{"formula": "Ag₂RuO₂F₄", "sg": "C2/m", "xc": "r2SCAN+rVV10", "enthalpy of formation [eV per atom]": -1.3}
{"formula": "RbNa₂AsS₄", "sg": "I-42m", "xc": "r2SCAN+rVV10", "enthalpy of formation [eV per atom]": -1.0}
{"formula": "Mg₄Rh₇Ge₆", "sg": "Im-3m", "xc": "DFT (r2SCAN)", "enthalpy of formation [eV per atom]": -0.6}
{"formula": "Rb₂ThSnTe₄", "sg": "P2/m", "xc": "r2SCAN+rVV10", "enthalpy of formation [eV per atom]": -1.2}